First-principles data

the strontium ruthenium zinc hydride SrRuZnH6 (R3m) was studied in DFT-HSE06, where its frequency of the lowest Γ-point optical mode (negative values denote imaginary frequencies) equals 63.16 cm-1. Within PET-OMAD-S (machine-learned potential), fluorite-type PtSn2 (Fm-3m) (+2% equibiaxial strain in (111)) is found to have a frequency of the lowest Γ-point optical mode (negative values denote imaginary frequencies) of 117.3 cm-1. Within DFT (LDA), CuSiP2 (I-42d) is found to have a frequency of the lowest Γ-point optical mode (negative values denote imaginary frequencies) of 99.54 cm-1. Within DFT-HSE06, the lanthanum silver cadmium antimonide LaAgCdSb2 (P3m1) is found to have a frequency of the lowest Γ-point optical mode (negative values denote imaginary frequencies) of 45.36 cm-1. Within DFT-PBEsol, the niobium zirconium titanium nitride NbZr4TiN6 (P4mm) is found to have a frequency of the lowest Γ-point optical mode (negative values denote imaginary frequencies) of 93.96 cm-1. B2NP (R3m) was studied in DFT-r2SCAN, where its frequency of the lowest Γ-point optical mode (negative values denote imaginary frequencies) equals 202.4 cm-1. Within DFT-PBEsol, the Hf-Au-Cu compound Hf2AuCu (P4/mmm) is found to have a frequency of the lowest Γ-point optical mode (negative values denote imaginary frequencies) of 80.81 cm-1. Within DFT-PBEsol, the gallium aluminum nitride GaAl5N6 (P3m1) is found to have a frequency of the lowest Γ-point optical mode (negative values denote imaginary frequencies) of 96.71 cm-1, a lattice thermal conductivity (κxx + κyy + κzz)/3 at 300 K of 130.6 W m-1 K-1, an in-plane (⊥ c) lattice thermal conductivity at 300 K of 166.4 W m-1 K-1 and an isotropic average of the lattice thermal conductivity tensor at 300 K in the absence of isotopic disorder of 134.5 W m-1 K-1.